According to PBEsol, a (110)-oriented VW surface [P4/nmm] (8.7 Å thick film) has a density of states within about 0.2 eV of the Fermi level of 0.948 states/eV per atom.
According to optB86b-vdW, a (11-20)-oriented MgCu₂Se₂ surface [R-3m] (3.9 Å thick film) has an electron affinity of 3.8 eV.
According to PBEsol, a (100) slab of RhNi₃ (approximately 8 Å in thickness, {0001}-oriented with respect to the parent hexagonal axes) has a density of states within about 0.2 eV of the Fermi level of 1.549 states/eV per atom, a spin polarisation near the Fermi level of -59.65 % and a largest spin moment on one atom of 0.872 μB.
According to r²SCAN+rVV10, zirconium on the vanadium site in Sc₂VRh₅B₂ [P4/mbm] (on 1 of 4 sublattice sites) has a density of states within about 0.4 eV of the Fermi level of 0.374 states/eV per atom, a spin polarisation near the Fermi level of 32.25 %, a net spin moment of the cell of 4.564 μB and a largest spin moment on one atom of 1.557 μB.
At the HSE06 level, neutral oxygen in an interstitial position in Zr₆CoSi₂ [P31m] (27-site supercell) shows a density of states within about 0.4 eV of the Fermi level of 0.713 states/eV per atom.
According to HISS, Ba₂OHI [C2/m] has an electron effective mass of 1.20 electron masses.
According to AM05, sodium on the tin site in Heusler MnCo₂Sn (on 1 of 8 sublattice sites) has a density of states within about 0.4 eV of the Fermi level of 0.700 states/eV per atom, a spin polarisation near the Fermi level of 27.83 %, a net spin moment of the cell of 37.69 μB and a largest spin moment on one atom of 3.094 μB.
According to HSE06, calcium on the lanthanum site in LiLa₂FeO₆ [R-3] (on 1 of 8 sublattice sites) (remark: not the ground state; doubtful: it includes the strain energy of another functional's geometry) has a substitution energy of 4.8 eV.
At the HSE06 level, a (11-20)-oriented Li₂PbF₆ surface [P-31m] (10.1 Å thick film) shows a calculated band gap of 2.2 eV.
According to r²SCANh, KO₂Cl [Cmcm] has a calculated widest gap near the Fermi level of 3.603 eV and a calculated gap between filled and empty levels of 3.603 eV.
At the PBEsol level, arsenic on the sulfur site in Cd₃O₂S [Cc] (on 1 of 6 sublattice sites) (remark: doubtful: the moment doesn't fit the electron count, so bands are partly filled on this k-mesh) shows a net spin moment of the cell of 0.889 μB and a largest spin moment on one atom of 0.289 μB.
According to PBEsol, a (110) slab of Ti₄CuZn (ca. 10 Å thick, outermost copper exchanged for silver) (remark: doubtful: the cells may be in different spin or electronic states, so their differences needn't come from the stated change) has a work function of 4.1 eV.
According to HSE06, the (10-10) surface of LaScP2 [R-3m] (11.5 Å film) has a calculated band gap of 0.0 eV.
According to r²SCAN+D3(BJ)-ATM, Al₂NP [Pmc2₁] has an electron effective mass of 0.26 electron masses.
According to MS-PBEl, indium on the zinc site (next to 2 Cu and 10 Zn) in CuZn₈ [I4/mmm] (on 1 of 24 sublattice sites) has a density of states within about 0.4 eV of the Fermi level of 0.313 states/eV per atom.
At the PBEsol level, a (100)-oriented ordered Hg₀.₂Zn₀.₈Te surface [Imm2] (4.3 Å thick film) shows an electron affinity of 3.3 eV.
According to PET-OMat-S (machine-learned potential), a neutral palladium monovacancy in TaPd [P4/mmm] (Ta-rich environment, 32 atoms per supercell) has a formation energy of 2.2 eV.
According to TM, the (010) surface of Sr8MgIn2 [Immm] (9.6 Å film) has a density of states within about 0.2 eV of the Fermi level of 0.891 states/eV per atom.
According to PBEsol, SnGeSiO₆ [P312] has a bulk modulus of 233 GPa.
According to SevenNet-l3i5 (machine-learned potential), a (100)-oriented ScMn₄P₂ surface [P4₂/mnm] (13.5 Å thick film) has a surface energy of 2.1 J/m².
At the mBEEF level, RbKCd₂As₂ [P-3m1] (remark: doubtful: it includes the strain energy of another functional's geometry) shows a formation energy of -0.5 eV per atom.
At the SOGGA level, a (11-20)-oriented Sr₆Pt₂Au surface [P-31m] (14.8 Å thick film) (remark: doubtful) shows a density of states within about 0.2 eV of the Fermi level of 0.539 states/eV per atom.
At the PBEsol level, the (110) surface of YScAgCu [P4mm] (4.8 Å film) shows a calculated band gap of 0.0 eV.
At the rMS-RPBEl level, a neutral gallium antisite on the platinum site in Pt₃In₈Ga [Pm-3m] (24-site supercell) shows a density of states within about 0.4 eV of the Fermi level of 0.309 states/eV per atom.
According to HISS, the (110) surface of SrCaAg [C2/m] (16.1 Å film) has a density of states within about 0.2 eV of the Fermi level of 0.587 states/eV per atom.
At the PBEsol level, a neutral hydrogen interstitial in KHBr₂ [P6₃/mmc] (32-site supercell) (remark: doubtful: two programs disagree under PBEsol) shows a calculated widest gap near the Fermi level of 3.275 eV and a calculated gap between filled and empty levels of 0.679 eV.
According to r2SCAN, neutral helium in an interstitial position in PdNiGe [P4/nmm] (pure-element reservoirs, 24-atom supercell) has a formation energy of 3.3 eV.
At the HSE06 level, Mg₃SeTe₂ [Cm] shows a calculated band gap of 3.0 eV.
According to TPSS, a neutral nitrogen interstitial in Ti₂VMo₅N₄ [Pmm2] (24-site supercell) has a density of states within about 0.4 eV of the Fermi level of 0.532 states/eV per atom.
At the r²SCAN+D3(BJ)-ATM level, substitutional lithium in hexagonal-diamond Ge [P6₃/mmc] (Li doping level: 3.12%) shows a calculated gap between filled and empty levels of 0.000 eV.
According to r2SCAN, antimony on the zinc site in orthorhombic Cu₂ZnSiS₄ (on 1 of 4 sublattice sites) has a lattice constant a of 7.584 Å, a lattice constant b of 6.336 Å, a lattice constant c of 6.153 Å, a mean distance from the doped site to its 4 nearest neighbours of 2.737 Å and a change in volume per atom of 3.151 %.
At the PBEsol level, Ti₆GaC [R-3] shows a formation energy of -0.4 eV per atom.